[the study of adsorption in HSE06+D4 (starting from r²SCAN's structures)] PbLa2Te4 [I-42d], (100) surface: H adsorption energy (HSE06+D4) = 0.97 eV
[the study of adsorption in HSE06+D4 (starting from r²SCAN+rVV10's structures)] HfGeO₄ [I4₁/a, #88], (001) facet: H adsorption energy (HSE06+D4) = 0.73 eV
[the study of adsorption in HSE06+D4 (starting from r²SCAN's structures)] HgBeTe₂ [I4̄2d, #122], (110) facet, slab: large (remark: at this coverage): H adsorption energy (HSE06+D4) = 1.30 eV
[the study of adsorption in HSE06+D4 (starting from r²SCAN+rVV10's structures)] Cs₂GeTe₄ [Pnma, #62], (101) facet (remark: at this coverage): H adsorption energy (HSE06+D4) = 0.56 eV
[the study of adsorption in HSE06+D4 (starting from r²SCAN's structures)] La₂PdCu₃ [Fmmm, #69], (111) facet: H adsorption energy (HSE06+D4) = -0.80 eV, CO adsorption energy (HSE06+D4) = -1.34 eV, HSE06-D4 adsorption energy of H relative to that of CO = 0.55 eV
[the study of adsorption in HSE06+D4 (starting from r²SCAN+rVV10's structures)] BaCu₂Al₃ [P6/mmm, #191], (101̄0) facet: H adsorption energy (HSE06+D4) = -0.59 eV
[the study of adsorption in HSE06+D4 (starting from r²SCAN+rVV10's structures)] Cs₂GeSe₃ [C2/m, #12], (111̄) facet: H adsorption energy (HSE06+D4) = 1.04 eV
[the study of adsorption in HSE06+D4 (starting from r²SCAN's structures)] ZrVW [Imma, #74], (011) facet: H adsorption energy (HSE06+D4) = -0.87 eV
[the study of adsorption in HSE06+D4 (starting from r²SCAN's structures)] CuBeGaTe₃ [Cm, #8], (010) facet, slab: large (remark: at this coverage): H adsorption energy (HSE06+D4) = 0.72 eV
[the study of adsorption in HSE06+D4 (starting from r²SCAN's structures)] Mg₂Pd₈Sb [C2/m, #12], (112) facet: H adsorption energy (HSE06+D4) = -0.69 eV, S adsorption energy (HSE06+D4) = -1.51 eV, E_ads(H) − E_ads(S) (HSE06+D4) = 0.82 eV
[the study of adsorption in HSE06+D4 (starting from r²SCAN's structures)] Ti3NbIn2N2 [P3m1], (0001) surface: H adsorption energy (HSE06+D4) = -1.39 eV
[the study of adsorption in HSE06+D4 (starting from r²SCAN's structures)] Zr₅Sb₃S [P6₃/mcm, #193], (112̄2) facet: H adsorption energy (HSE06+D4) = -1.10 eV, N adsorption energy (HSE06+D4) = -2.34 eV, E_ads(H) − E_ads(N) (HSE06+D4) = 1.24 eV